Simulation summary

formula, space group, theory, result
UPu4S10, I4/m, r²SCAN, mean Bader basin volume (U) 18.5 Å³; mean Bader basin volume (Pu) 18.6 Å³; mean Bader basin volume (S) 24.7 Å³
Tl4RbCl5, Immm, r²SCAN+rVV10, mean Bader basin volume (Rb) 27.9 Å³; mean Bader basin volume (Tl) 32.5 Å³; mean Bader basin volume (Cl) 33.8 Å³
LaFe2C2, Fddd, r²SCAN, mean Bader basin volume (La) 18.7 Å³; mean Bader basin volume (Fe) 9.8 Å³; mean Bader basin volume (C) 11.1 Å³
GaZnMg2Ba, I4mm, r²SCAN, mean Bader basin volume (Ba) 29.3 Å³; mean Bader basin volume (Mg) 10.6 Å³; mean Bader basin volume (Zn) 37.1 Å³; mean Bader basin volume (Ga) 41.7 Å³
La6TeSe2S3, C2/m, r²SCAN+rVV10, mean Bader basin volume (La) 23.3 Å³; mean Bader basin volume (Te) 39.4 Å³; mean Bader basin volume (Se) 33.6 Å³; mean Bader basin volume (S) 28.1 Å³
C17H14ClCuN5O2, P-1, r²SCAN+rVV10, mean Bader basin volume (Cu) 10.7 Å³; mean Bader basin volume (C) 9.4 Å³; mean Bader basin volume (O) 16.9 Å³; mean Bader basin volume (N) 16.3 Å³; mean Bader basin volume (H) 5.6 Å³; mean Bader basin volume (Cl) 31.7 Å³
C10H12O4, P21, r²SCAN+rVV10, mean Bader basin volume (C) 7.3 Å³; mean Bader basin volume (H) 6.5 Å³; mean Bader basin volume (O) 16.9 Å³
Cu5RuY6, Cmmm, r²SCAN, mean Bader basin volume (Y) 16.3 Å³; mean Bader basin volume (Ru) 29.0 Å³; mean Bader basin volume (Cu) 24.0 Å³
Rh6MoTi, P4/mmm, r²SCAN, mean Bader basin volume (Ti) 8.9 Å³; mean Bader basin volume (Mo) 12.5 Å³; mean Bader basin volume (Rh) 15.1 Å³
Ir5NbTi6, Cmmm, r²SCAN, mean Bader basin volume (Ti) 9.2 Å³; mean Bader basin volume (Nb) 16.9 Å³; mean Bader basin volume (Ir) 21.8 Å³
Ca2Pd4Sb3, Cmce, r²SCAN, mean Bader basin volume (Ca) 14.2 Å³; mean Bader basin volume (Pd) 21.7 Å³; mean Bader basin volume (Sb) 24.5 Å³
Cs2C2, P-62m, r²SCAN, mean Bader basin volume (Cs) 40.1 Å³; mean Bader basin volume (C) 23.6 Å³